First-principles data

Crystal & Space group & Theory & Result \\
\hline
Mg3Al & Imm2 & r2SCAN & unscreened plasma energy of free electrons 7.67 eV; least unscreened plasma energy over polarisations 7.51 eV; lowest plasmon 12.11 eV; plasmonic quality −ε1/ε2 at 633 nm 2.4; sunlight absorbed by an opaque piece 11 %; daylight through a 10 nm film 18 % \\
AgBiCl$_2$S & #63 & r2SCAN & shear modulus 16.9 GPa; Young's modulus 44.7 GPa; Poisson ratio 0.32; density 5.73 g/cm³; hydrostatic bulk modulus 39.1 GPa; universal anisotropy index 0.68 \\
C$_{20}$H$_{10}$N$_4$O$_2$ & #2 & HSE06 & computed least direct gap 1.83 eV; computed band gap with spin-orbit coupling 1.83 eV \\
AlCu$_5$P & #123 & r2SCAN & formation energy -0.1 eV/atom \\